At the DFT-r2SCAN level, Ba2ZnGe3 [P63/mmc] shows an electrons per atom (filled shells, Ge 4p) of 3.5 and a band centre from the Fermi level (filled shells, Ge 4p) of -2.47 eV. According to r²SCAN+U, NaTlPuCl₆ [P3̄1c] has a sizes of spin moments (with spin-orbit coupling, Pu) of 3.69 μB and a net spin moment (with spin-orbit coupling) of 3.86 μB per formula unit. At the DFT-r2SCAN level, MgZr3N [Cmcm] shows a colour CIELAB (L*) of 77, a colour CIELAB (a*) of 3, a colour CIELAB (b*) of 5 and a colour CIELAB (C*) of 6. According to DFT-r2SCAN, Mn₃C [P6₃22] has a largest spin moment within a sphere of 2.91 μB and a best other order less best altermagnet of -21 meV per magnetic atom. According to DFT-r2SCAN, LaPtGeSi [Cmcm] has a shear modulus of 56.8 GPa, a Young's modulus of 146 GPa, a Poisson ratio of 0.29, a density of 8.86 g/cm³, a hydrostatic bulk modulus of 114 GPa and a universal anisotropy index of 0.06. According to DFT-r2SCAN, V₂CoRh [P4/mmm] has a resistivity times mean free path along worst axis of 12.4 ×10⁻¹⁶ Ω m². According to r²SCAN+rVV10, C₄H₁₆Cl₄CuN₂O₂ [C2/c] has a mean Bader charge (N) of -1.12 e, a mean Bader charge (H) of 0.32 e, a mean Bader charge (Cu) of 0.98 e, a mean Bader charge (C) of 0.28 e, a mean Bader charge (O) of -1.23 e and a mean Bader charge (Cl) of -0.65 e. According to r²SCAN+rVV10, C₁₄H₁₄O₃S [P1̄] has an electron effective mass of 32.00 m_e.